First-principles data

Crystal  Symmetry  Case  observed  Method  Remark  Result
LaScPtCoZn4  Amm2  -  -  PET-OMat-S (machine-learned potential)  -  shear modulus (VRH average) 24.10 GPa; E_VRH 65.84 GPa; ν (Hill average) 0.366; longitudinal wave velocity of the polycrystalline aggregate 3.788 km s⁻¹; transverse acoustic velocity vT in polycrystalline form 1.743 km s⁻¹; θD from the mean sound velocity 221.9 K
double perovskite WCdBa2O6  Fm-3m  -  -  MACE-MPA-0 (machine-learned potential)  -  shear modulus (VRH average) 48.85 GPa; E_VRH 127.7 GPa; elastic constant C11 178.0 GPa; elastic constant C12 76.04 GPa; elastic constant C44 47.48 GPa; ν (Hill average) 0.307
AlBiCl6  R-3  -  -  DFT-PBEsol  -  shear modulus (VRH average) 19.01 GPa; E_VRH 46.61 GPa; elastic constant C11 49.36 GPa; elastic constant C12 8.33 GPa; elastic constant C13 21.47 GPa
SnRh7  Fm-3m  -  -  PET-OMat-S (machine-learned potential)  -  shear modulus (VRH average) 113.2 GPa; E_VRH 290.1 GPa; elastic constant C11 325.0 GPa; elastic constant C12 169.7 GPa; elastic constant C44 145.7 GPa; ν (Hill average) 0.282
Ag2U  Cmcm  -  -  SevenNet-0 (machine-learned potential)  -  shear modulus (VRH average) 20.87 GPa; E_VRH 57.23 GPa; ν (Hill average) 0.371; longitudinal wave velocity of the polycrystalline aggregate 3.039 km s⁻¹; transverse acoustic velocity vT in polycrystalline form 1.377 km s⁻¹; θD from the mean sound velocity 163.0 K
AuHf2As4  P-4m2  -  -  PET-MAD-S 1.6 (machine-learned potential)  -  shear modulus (VRH average) 26.17 GPa; E_VRH 72.86 GPa; elastic constant C11 170.0 GPa; elastic constant C12 96.57 GPa; elastic constant C13 84.18 GPa; elastic constant C33 147.2 GPa
NaCl-type scandium monophosphide  -  -  -  DFT (r2SCAN)  -  shear modulus (VRH average) 69.33 GPa; E_VRH 169.6 GPa; elastic constant C11 226.4 GPa; elastic constant C12 39.75 GPa; elastic constant C44 56.74 GPa; ν (Hill average) 0.223
Ga3Ni4Ca  R-3m  -  -  MACE-MPA-0 (machine-learned potential)  -  shear modulus (VRH average) 32.56 GPa; E_VRH 87.18 GPa; elastic constant C11 163.3 GPa; elastic constant C12 96.69 GPa; elastic constant C13 50.15 GPa; elastic constant C33 118.3 GPa
Ta5Sb  P-62m  -  -  SevenNet-l3i5 (machine-learned potential)  doubtful: the cell is unstable against strain in DFT  shear modulus (VRH average) 21.15 GPa; E_VRH 61.07 GPa; ν (Hill average) 0.444; longitudinal wave velocity of the polycrystalline aggregate 3.723 km s⁻¹; transverse acoustic velocity vT in polycrystalline form 1.185 km s⁻¹; θD from the mean sound velocity 150.9 K
zinc telluride (ZnTe)  P6422  -  ZnTe (F-43m): shear modulus 23.5 GPa, Young's modulus 61.1 GPa  vdW-DF2  -  shear modulus (VRH average) 19.27 GPa; E_VRH 48.68 GPa; elastic constant C11 59.15 GPa; elastic constant C12 16.39 GPa; elastic constant C13 22.80 GPa; elastic constant C33 67.72 GPa
In4As3Sb  P-4m2  -  -  PET-OMAD-S (machine-learned potential)  -  shear modulus (VRH average) 22.81 GPa; E_VRH 59.16 GPa; elastic constant C11 83.59 GPa; elastic constant C12 23.03 GPa; elastic constant C13 39.07 GPa; elastic constant C33 67.41 GPa
Ni2RhW  P4/mmm  -  -  PET-OMat-S (machine-learned potential)  -  shear modulus (VRH average) 76.39 GPa; E_VRH 206.8 GPa; elastic constant C11 331.5 GPa; elastic constant C12 205.6 GPa; elastic constant C13 192.4 GPa; elastic constant C33 286.6 GPa
GaAgSeSO8  C2/m  C2/m-ordered, unlike-pair fraction 100%  -  MACE-MPA-0+D3(BJ) (machine-learned potential)  -  shear modulus (VRH average) 18.86 GPa; E_VRH 48.96 GPa; maximum zone-centre phonon frequency ω_max of the modelled cell 1185 cm-1; energy relative to the Cm ordering -1.128 meV/atom; ν (Hill average) 0.298; longitudinal wave velocity of the polycrystalline aggregate 3.906 km s⁻¹
BeAg2PbSe4  I-4  -  -  MACE-MPA-0 (machine-learned potential)  -  shear modulus (VRH average) 11.93 GPa; E_VRH 33.08 GPa; elastic constant C11 58.33 GPa; elastic constant C12 45.51 GPa; elastic constant C13 42.78 GPa; elastic constant C33 57.73 GPa
CdMg2S2Te  P3m1  -  -  SevenNet-0 (machine-learned potential)  -  shear modulus (VRH average) 17.86 GPa; E_VRH 48.70 GPa; elastic constant C11 81.29 GPa; elastic constant C12 52.37 GPa; elastic constant C13 42.28 GPa; elastic constant C33 97.12 GPa
Zn2Hg3S5  R3m  -  -  PET-MAD-S 1.6 (machine-learned potential)  -  shear modulus (VRH average) 18.97 GPa; E_VRH 51.58 GPa; elastic constant C11 85.69 GPa; elastic constant C12 45.27 GPa; elastic constant C13 44.25 GPa; elastic constant C33 116.9 GPa
NiCo3Pt  R3m  -  -  PET-OMat-S (machine-learned potential)  -  shear modulus (VRH average) 99.20 GPa; E_VRH 256.4 GPa; elastic constant C11 382.7 GPa; elastic constant C12 145.7 GPa; elastic constant C13 108.8 GPa; elastic constant C33 363.7 GPa
GaIn5N3Sb3  Pmm2  -  -  SevenNet-l3i5 (machine-learned potential)  -  shear modulus (VRH average) 9.61 GPa; E_VRH 27.22 GPa; ν (Hill average) 0.417; longitudinal wave velocity of the polycrystalline aggregate 3.318 km s⁻¹; transverse acoustic velocity vT in polycrystalline form 1.252 km s⁻¹; θD from the mean sound velocity 147.2 K
C8H12S4  P-1  -  -  r²SCAN+D3(BJ)  -  shear modulus (VRH average) 5.12 GPa; E_VRH 13.15 GPa; ν (Hill average) 0.285
NiMo3Zr2  R-3m  -  -  SevenNet-l3i5 (machine-learned potential)  -  shear modulus (VRH average) 28.27 GPa; E_VRH 80.36 GPa; elastic constant C11 211.1 GPa; elastic constant C12 152.3 GPa; elastic constant C13 140.5 GPa; elastic constant C33 240.0 GPa
Pt2W2NbTa3  Pmm2  -  -  MACE-MPA-0 (machine-learned potential)  -  shear modulus (VRH average) 74.72 GPa; E_VRH 203.6 GPa; ν (Hill average) 0.362; longitudinal wave velocity of the polycrystalline aggregate 4.506 km s⁻¹; transverse acoustic velocity vT in polycrystalline form 2.093 km s⁻¹; θD from the mean sound velocity 273.1 K
Hf3MoC4  I4/mmm  -  -  PET-MAD-S 1.6 (machine-learned potential)  -  shear modulus (VRH average) 151.0 GPa; E_VRH 376.3 GPa; elastic constant C11 528.4 GPa; elastic constant C12 114.2 GPa; elastic constant C13 98.06 GPa; elastic constant C33 545.9 GPa
Ca2LaYGa4Si4  C2/m  -  -  MACE-MPA-0 (machine-learned potential)  -  shear modulus (VRH average) 41.99 GPa; E_VRH 103.3 GPa; ν (Hill average) 0.230; longitudinal wave velocity of the polycrystalline aggregate 5.167 km s⁻¹; transverse acoustic velocity vT in polycrystalline form 3.062 km s⁻¹; θD from the mean sound velocity 362.5 K
SrAu5  P6/mmm  -  -  PET-OMat-S (machine-learned potential)  -  shear modulus (VRH average) 18.99 GPa; E_VRH 53.09 GPa; elastic constant C11 104.3 GPa; elastic constant C12 65.45 GPa; elastic constant C13 81.57 GPa; elastic constant C33 134.4 GPa
InAl2PtSr3Si2  Amm2  -  -  PET-OMAD-S (machine-learned potential)  -  shear modulus (VRH average) 42.31 GPa; E_VRH 103.6 GPa; ν (Hill average) 0.225; longitudinal wave velocity of the polycrystalline aggregate 4.609 km s⁻¹; transverse acoustic velocity vT in polycrystalline form 2.747 km s⁻¹; θD from the mean sound velocity 320.8 K
Pd2CoIn  P4/mmm  -  -  MACE-MPA-0 (machine-learned potential)  -  shear modulus (VRH average) 53.99 GPa; E_VRH 142.6 GPa; elastic constant C11 177.5 GPa; elastic constant C12 102.2 GPa; elastic constant C13 113.7 GPa; elastic constant C33 176.8 GPa
Tl2PtF6  P-3m1  -  -  BEEF-vdW  -  shear modulus (VRH average) 5.85 GPa; E_VRH 15.85 GPa; elastic constant C11 32.25 GPa; elastic constant C12 16.97 GPa; elastic constant C13 11.44 GPa
ULi2O3  C2/m  -  -  SevenNet-0 (machine-learned potential)  doubtful: the cell is unstable against strain in DFT  shear modulus (VRH average) 22.25 GPa; E_VRH 60.74 GPa; ν (Hill average) 0.365; longitudinal wave velocity of the polycrystalline aggregate 3.897 km s⁻¹; transverse acoustic velocity vT in polycrystalline form 1.796 km s⁻¹; θD from the mean sound velocity 262.9 K
Zn3Ag4MgCa2  P-4m2  -  -  PET-MAD-S 1.6 (machine-learned potential)  -  shear modulus (VRH average) 10.01 GPa; E_VRH 28.26 GPa; elastic constant C11 53.25 GPa; elastic constant C12 51.47 GPa; elastic constant C13 51.11 GPa; elastic constant C33 78.98 GPa
PbGa3Co4  R-3m  -  -  MACE-MPA-0 (machine-learned potential)  -  shear modulus (VRH average) 36.81 GPa; E_VRH 99.42 GPa; elastic constant C11 230.5 GPa; elastic constant C12 99.52 GPa; elastic constant C13 88.43 GPa; elastic constant C33 99.11 GPa
CdAgCsSe2  I-4m2  -  -  SevenNet-0 (machine-learned potential)  -  shear modulus (VRH average) 6.69 GPa; E_VRH 17.37 GPa; elastic constant C11 28.79 GPa; elastic constant C12 7.30 GPa; elastic constant C13 9.16 GPa; elastic constant C33 21.12 GPa
Hf2FeIn  P4/mmm  -  -  PET-OMat-S (machine-learned potential)  -  shear modulus (VRH average) 34.43 GPa; E_VRH 93.28 GPa; elastic constant C11 202.5 GPa; elastic constant C12 60.85 GPa; elastic constant C13 80.46 GPa; elastic constant C33 129.2 GPa